Calculated properties

| compound | theory | shortest Al–Cu bond length between adsorbate and surface [Å] | nearest-neighbor distance from adsorbate Al to surface Al [Å] | shortest N–Al bond length between adsorbate and surface [Å] | Al-N bond length of the adsorbed species [Å] | C-N bond length of the adsorbed species [Å] | Al-I bond length of the adsorbed species [Å] |
|---|---|---|---|---|---|---|---|
| Al(N(CH3)2)I adsorbed on Al/Cu-terminated η2-CuAl(001) (axes b < c < a) | rev-vdW-DF2 | 2.57 | 2.66 | 2.00 | 1.97 | 1.49 | 2.56 |